Computed values

Formula, System, Theory, Remark, Initial-state In 1s core-level binding energy shift relative to the In average in the defect-free film [eV], "ΔE_B(In 1s, initial state) with respect to the same site in the defect-free cell [eV]"
amorphous InGaZnO4 of low density (5.24 g/cm³), "In atom (with a share of the trapped electrons; neighbours O at 2.05, 2.16 and 2.30 Å; nearest metal In at 2.76 Å; 2.13 Å from the defect) at an O vacancy (charge 0; the missing O was bonded to 2 In and 2 Zn; nearest metals In at 2.1 Å, In at 2.1 Å, Zn at 2.5 Å, Zn at 2.6 Å and Ga at 3.7 Å)", r2SCAN meta-GGA, not checked against measurements; a learned potential made the glass; includes a lasting rearrangement of the glass; with the core hole its sign may differ, 0.93, -0.19
amorphous indium gallium zinc oxide with an atomic ratio of In:Ga:Zn = 1:3:6, "In atom (bonded to 4 O; 3.65 Å from the defect) at an O vacancy holding one H (charge -1; as H on metal; the missing O was bonded to 2 Ga and 2 Zn; nearest metals Ga at 1.3 Å, Zn at 1.8 Å, Zn at 2.0 Å, Zn at 3.1 Å and Ga at 3.6 Å)", r2SCAN meta-GGA, "not checked against measurements; a learned potential made the glass; metals trap two of the electrons, and in HSE06 such forms are almost never as stable as charge +1; includes a lasting rearrangement of the glass; without the cell's charged background, about 0.2 eV higher per unit of positive charge; with the core hole its sign may differ", 0.44, -0.01
amorphous indium gallium zinc oxide with an atomic ratio of In:Ga:Zn = 3:1:2, "In atom (bonded to 6 O; 3.29 Å from the defect) at an O vacancy (charge 0; the missing O was bonded to 2 In and 1 Ga; nearest metals In at 1.7 Å, In at 1.9 Å, Ga at 2.3 Å, In at 3.3 Å and In at 3.7 Å)", r2SCAN meta-GGA, not checked against measurements; a learned potential made the glass; it may ionize in a larger cell; with the core hole its sign may differ, -0.35, -0.14
amorphous indium gallium zinc oxide with an atomic ratio of In:Ga:Zn = 2:1:1, "In atom (bonded to 6 O; 3.14 Å from the defect) at interstitial H (charge -1; as a hydroxyl; nearest metals Ga at 2.4 Å, In at 2.7 Å, In at 2.9 Å, Zn at 2.9 Å and In at 3.1 Å)", r2SCAN meta-GGA, "not checked against measurements; a learned potential made the glass; the structure isn't a minimum in HSE06; it may ionize in a larger cell; metals trap two of the electrons, and in HSE06 such forms are almost never as stable as charge +1; includes a lasting rearrangement of the glass; without the cell's charged background, about 0.2 eV higher per unit of positive charge; with the core hole its sign may differ", -0.10, -0.30
amorphous oxide of In and Zn in the atomic ratio 1:3, "In atom (bonded to 6 O; 3.95 Å from the defect) at an O vacancy (charge 0; the missing O was bonded to 2 In and 2 Zn; nearest metals Zn at 1.6 Å, Zn at 1.8 Å, In at 1.9 Å, In at 2.8 Å and Zn at 2.9 Å)", r2SCAN meta-GGA, not checked against measurements; a learned potential made the glass; with the core hole its sign may differ, -0.31, -0.03
a-In2O3, "In atom (bonded to 5 O; to 6 O without the defect; 2.47 Å from the defect) at an O vacancy holding one H (charge -1; as H on metal; the missing O was bonded to 3 In; nearest metals In at 2.1 Å, In at 2.4 Å, In at 2.5 Å, In at 3.2 Å and In at 3.6 Å)", r2SCAN meta-GGA, "not checked against measurements; a learned potential made the glass; it may ionize in a larger cell; metals trap two of the electrons, and in HSE06 such forms are almost never as stable as charge +1; includes a lasting rearrangement of the glass; without the cell's charged background, about 0.2 eV higher per unit of positive charge; with the core hole its sign may differ", 0.21, 0.18
amorphous In-Zn oxide (In:Zn = 1:1), "In atom (bonded to 5 O; 3.80 Å from the defect) at an O vacancy (charge 0; the missing O was bonded to 1 In and 3 Zn; nearest metals In at 1.5 Å, Zn at 1.7 Å, Zn at 2.4 Å, Zn at 2.4 Å and In at 3.4 Å)", r2SCAN meta-GGA, not checked against measurements; a learned potential made the glass; with the core hole its sign may differ, -0.15, 0.04
amorphous oxide of In and Ga in the atomic ratio 1:1, "In atom (bonded to 6 O; 3.79 Å from the defect) at an O vacancy holding two H (charge +2; as one H on metal and a hydroxyl; the missing O was bonded to 2 In and 1 Ga; nearest metals Ga at 1.9 Å, In at 2.3 Å, In at 2.3 Å, Ga at 3.6 Å and In at 3.7 Å)", r2SCAN meta-GGA, "not checked against measurements; a learned potential made the glass; without the cell's charged background, about 0.2 eV higher per unit of positive charge; with the core hole its sign may differ", 0.66, 0.10